First-principles data

[HSEsol] monoclinic O7 Si2 Sr1 Zr1 (C2, no. 5), +2% biaxial strain parallel to (001), zero out-of-plane strain: computed band gap = 6.2 eV